Computed values

HSE06 run on U3Si (I4/mcm), (101) surface, 4.8 Å film finished: density of states within about 0.2 eV of the Fermi level = 1.094 states/eV per atom
LDA run on (111) L12 NbRh3 surface, film thickness 11.1 Å finished: density of states within about 0.2 eV of the Fermi level = 0.896 states/eV per atom
HISS run on RhCoZnSn (F-43m), (110) surface, 8.6 Å film finished: density of states within about 0.2 eV of the Fermi level = 0.311 states/eV per atom, spin polarisation near the Fermi level = -9.21 %, largest spin moment on one atom = 1.853 μB
PBEsol run on intermetallic BaAuSn, film with its surfaces parallel to the (11-20) planes, roughly 12 Å in thickness, outermost Sn sites occupied by Pb finished: density of states within about 0.2 eV of the Fermi level = 0.600 states/eV per atom
HSE06 run on (110) intermetallic Ir4Rh5Ni surface (P4/mmm, no. 123), film thickness 5.7 Å finished: density of states within about 0.2 eV of the Fermi level = 0.599 states/eV per atom, spin polarisation near the Fermi level = -6.51 %, largest spin moment on one atom = 1.304 μB
SCAN+rVV10 run on intermetallic NbPt, film with its surfaces parallel to the (100) planes, roughly 9 Å in thickness, outermost Nb sites occupied by Ti finished: density of states within about 0.2 eV of the Fermi level = 1.247 states/eV per atom
r2SCAN run on CoPt4Zn (P4/mmm), (110) surface, 3.9 Å film finished: density of states within about 0.2 eV of the Fermi level = 0.807 states/eV per atom, spin polarisation near the Fermi level = -29.02 %, largest spin moment on one atom = 2.280 μB
r²SCAN+D4 run on (010) La6SbBi5 surface (C2/m, no. 12), film thickness 6.9 Å (remark: doubtful) finished: density of states within about 0.2 eV of the Fermi level = 0.444 states/eV per atom
LDA run on Ag9Cu (P4/m) finished: density of states within about 0.2 eV of the Fermi level = 0.264 states/eV per atom
PBEsol run on (100) intermetallic TiCo3 surface (I4/mmm, no. 139), film thickness 5.3 Å finished: density of states within about 0.2 eV of the Fermi level = 1.405 states/eV per atom, spin polarisation near the Fermi level = -59.25 %, largest spin moment on one atom = 1.558 μB
PBEsol run on Co2Pt, (001) film, about 11 Å thick, with Rh for the outermost Co (remark: doubtful) finished: density of states within about 0.2 eV of the Fermi level = 1.410 states/eV per atom, spin polarisation near the Fermi level = -42.74 %
r²SCAN+rVV10 run on Ni2PTe2 (P63/mmc), sheet, 1 layer finished: density of states within about 0.2 eV of the Fermi level = 0.482 states/eV per atom
r2SCAN run on Ni2HfGe2 (nickel hafnium germanide) (I4/mmm, no. 139), (100) facet, film thickness 7.6 Å finished: density of states within about 0.2 eV of the Fermi level = 0.847 states/eV per atom
BLYP run on (110) intermetallic MgPd2Ga surface (Fm-3m, no. 225), film thickness 8.7 Å finished: density of states within about 0.2 eV of the Fermi level = 0.415 states/eV per atom
PBEsol run on GdRu2B2 (Fddd), (001) surface, 4.9 Å film finished: density of states within about 0.2 eV of the Fermi level = 0.489 states/eV per atom, spin polarisation near the Fermi level = 1.80 %, largest spin moment on one atom = 6.918 μB
BEEF-vdW run on SrScAs (I4/mmm), (100) surface, 8.7 Å film finished: density of states within about 0.2 eV of the Fermi level = 1.042 states/eV per atom
r2SCAN run on intermetallic Rh3Co4 (R-3m, no. 166) finished: density of states within about 0.2 eV of the Fermi level = 1.005 states/eV per atom, spin polarisation near the Fermi level = -63.80 %, largest spin moment on one atom = 2.156 μB
PBEsol run on ScFeGe (scandium iron germanide) (I4/mmm, no. 139) finished: density of states within about 0.2 eV of the Fermi level = 0.467 states/eV per atom, spin polarisation near the Fermi level = -21.70 %, shear modulus (Hill average) = 65.29 GPa, Young's modulus (Hill average) = 164.3 GPa, elastic constant C11 = 217.6 GPa, elastic constant C12 = 45.62 GPa
PBEsol run on Ti2PtCuAl2 (P-6m2), (11-20) surface, 8.7 Å film finished: density of states within about 0.2 eV of the Fermi level = 0.912 states/eV per atom
HSE06 run on LaRh4In6 (I-42m), (100) surface, 10.3 Å film finished: density of states within about 0.2 eV of the Fermi level = 0.470 states/eV per atom
vdW-DF-cx run on rutile CrO2 (P42/mnm), (100) surface, 4.4 Å film finished: density of states within about 0.2 eV of the Fermi level = 0.346 states/eV per atom, spin polarisation near the Fermi level = 99.99 %, largest spin moment on one atom = 2.024 μB
r2SCAN run on TaWMo2 (Immm) finished: density of states within about 0.2 eV of the Fermi level = 0.388 states/eV per atom, mean Fermi velocity = 7.863 10⁵ m/s
r²SCAN+D3(BJ) run on TiTe2 (titanium telluride) (R-3m, no. 166) finished: density of states within about 0.2 eV of the Fermi level = 0.412 states/eV per atom, mean Fermi velocity = 4.042 10⁵ m/s
HISS run on ordered Sr0.5Ca0.5AuGa (P-3m1, no. 164) finished: density of states within about 0.2 eV of the Fermi level = 0.400 states/eV per atom
HSE06 run on (10-11) intermetallic MgCu6Zn6 surface (P6/mmm, no. 191), film thickness 11.4 Å (remark: doubtful) finished: density of states within about 0.2 eV of the Fermi level = 0.269 states/eV per atom
r²SCAN+D3(BJ)-ATM run on V5Al (Cmmm), (100) surface, 6.4 Å film finished: density of states within about 0.2 eV of the Fermi level = 1.162 states/eV per atom
r²SCAN+SOC run on (101) intermetallic MgV2Ir3 surface (P4/mmm, no. 123), film thickness 8.2 Å finished: density of states within about 0.2 eV of the Fermi level = 0.757 states/eV per atom
r2SCAN run on (001) ordered VTa0.5Nb0.5O4 surface (Immm, no. 71), film thickness 10.0 Å finished: density of states within about 0.2 eV of the Fermi level = 0.304 states/eV per atom, spin polarisation near the Fermi level = 99.78 %, largest spin moment on one atom = 1.546 μB
HISS run on BaAgCuSb2 (barium silver copper antimonide) (P4/nmm, no. 129), (100) facet, film thickness 4.7 Å finished: density of states within about 0.2 eV of the Fermi level = 0.315 states/eV per atom
r2SCAN run on Y5PdTe4 (yttrium palladium telluride), film with its surfaces parallel to the (110) planes, ca. 13 Å thick, in the ordered crystal's own setting, outermost Te sites occupied by Se finished: density of states within about 0.2 eV of the Fermi level = 0.778 states/eV per atom
LDA run on Sc2SbS (R3m), (11-20) surface, 5.6 Å film finished: density of states within about 0.2 eV of the Fermi level = 0.676 states/eV per atom
vdW-DF run on (111) Pd6BBi2 surface (Fm-3m, no. 225), film thickness 19.3 Å finished: density of states within about 0.2 eV of the Fermi level = 0.499 states/eV per atom